First-principles data

- K₃AlSe₃ (space group #14): r2SCAN+rVV10 E(VB) − E(VB−1) 0.00 eV
- C₅H₂Br₂S₃ (space group #14): r2SCAN+rVV10 E(VB) − E(VB−1) 0.00 eV
- Cs₄SrHg₃F₁₂ (space group #229): r²SCAN E(VB) − E(VB−1) 0.59 eV
- NH₄PbCl₃ (space group #146): r²SCAN E(VB) − E(VB−1) 1.31 eV
- TlPHS₃ (space group #12): r²SCAN E(VB) − E(VB−1) 0.00 eV
- Fr₂YInCl₆ (space group #225): r2SCAN+rVV10 E(VB) − E(VB−1) 2.24 eV
- Ba₃Sc₂O₅S (space group #123): r²SCAN E(VB) − E(VB−1) 0.00 eV
- FrAlP₂S₇ (space group #5): r2SCAN+rVV10 E(VB) − E(VB−1) 0.16 eV
- Ca(H2SO4)2(HSO4)2 (space group P-1): r2SCAN+rVV10 E(VB) − E(VB−1) 0.04 eV
- NaLiTa₂S₄ (space group #164): r²SCAN E(VB) − E(VB−1) 0.73 eV
- β-zirconium nitride iodide: r2SCAN+rVV10 E(VB) − E(VB−1) 0.00 eV
- BaAg2SiTe2Se2 (space group C2): r2SCAN+rVV10 E(VB) − E(VB−1) 1.53 eV